Calculated properties

1. Nb2W3Mo2 (C2/m), (100) surface, 14.8 Å film: PBEsol work function 3.93 eV
2. MnNbAs2 (P-3m1), (11-20) slab, 6.8 Å thick film: PBEsol work function 4.58 eV
3. WSTe (R3m), freestanding sheet, 3L: vdW-DF (remark: doubtful) work function 3.03 eV
4. CrB, (001)-oriented slab, around 9 Å in thickness: PBEsol work function 4.82 eV
5. Sn2GePb (P3m1), (11-20) slab, 9.2 Å thick film: PBE work function 3.87 eV
6. MnBiSbTe4, neutral tellurium vacancy defect (next to 3 Mn and 3 Sb) in a sheet, 28-atom supercell: PBEsol (remark: doubtful) work function 4.00 eV
7. hexagonal Na3Bi (P63/mmc), (10-10) surface, 9.4 Å film: PBEsol work function 3.11 eV
8. FeBiSbTe4 (R3m), freestanding sheet, number of layers: 1: optB88-vdW work function 4.46 eV
9. delta-WN (P-6m2), (11-20) surface, 4.3 Å film: rev-vdW-DF2 work function 4.69 eV [expt.: WN (phase not stated): work function 5 eV (capacitor top electrode material)]
10. TiRh (P-6m2), (11-20) surface, 5.7 Å film: PBE work function 3.94 eV
11. pyrite-type IrO2, (110) slab, 6.9 Å thick film: PBEsol work function 5.29 eV
12. Ni3Sn4 (C2/m), (110) slab, 3.9 Å thick film: PBE work function 4.34 eV
13. LaPd2Sb2 (P4/nmm), (100) slab, 9.4 Å thick film: r2SCAN+rVV10 work function 4.28 eV
14. VNbO4 (P21/c), (010) slab, 9.4 Å thick film: PBEsol work function 5.27 eV
15. orthorhombic CoTe2 (Pnnm), (010) surface, 12.6 Å film: PBE work function 4.76 eV
16. PdHg, (110)-oriented slab, ≈11 Å thick, Hg → In substitution at the outermost Hg sites: PBE work function 4.24 eV
17. AlCl3, substitutional cadmium impurity at the aluminum site in a sheet, substitution level 1/8: r²SCAN work function 8.06 eV
18. CoNi3B2 (Fmm2), (110) slab, 5.4 Å thick film: PBE work function 4.81 eV
19. L10 MnGa (P4/mmm), (101) slab, 6.5 Å thick film: PBEsol work function 4.50 eV
20. pyrite-type PdAs2, (001) slab, 11.9 Å thick film: r²SCAN work function 5.02 eV
21. ordered Zr0.5Ti0.5C (Pmmn), (010) slab, 4.5 Å thick film: PBE work function 3.26 eV
22. ZrNbN2 (P-6m2), (11-20) surface, 6.1 Å film: PBE work function 3.74 eV
23. W2FeB2 (Immm), (100) slab, 11.1 Å thick film: PBE (remark: doubtful) work function 4.64 eV
24. PdAuSn8 (C222), (010) slab, 5.8 Å thick film: PBEsol work function 4.17 eV
25. Hf2PtCu, (110)-oriented slab, ≈9 Å thick, Cu → Zn substitution at the outermost Cu sites: PBEsol work function 3.96 eV
26. ordered InP0.5As0.5 (R-3m), (11-20) slab, 7.8 Å thick film: r²SCAN work function 4.91 eV
27. C11b CuZr2, (110) slab, 11.3 Å thick film: PBEsol work function 3.90 eV
28. TiGa3 (Pm-3m), (111) slab, 9.1 Å thick film: r2SCAN+SOC work function 4.33 eV
29. PtZnGa2Al2 (R3m), (010) slab, 4.2 Å thick film: PW91 work function 4.36 eV
30. dhcp Pd (P63/mmc), (0001) surface, 4.5 Å film: optB88-vdW work function 5.53 eV [expt.: Pd (Fm-3m): work function 4.98 eV]
31. alpha-TiPt, (100) slab, 4.6 Å thick film: PBE work function 4.47 eV
32. MoSeTe (P21/m), freestanding sheet, 3L: r2SCAN+D3(BJ) work function 4.79 eV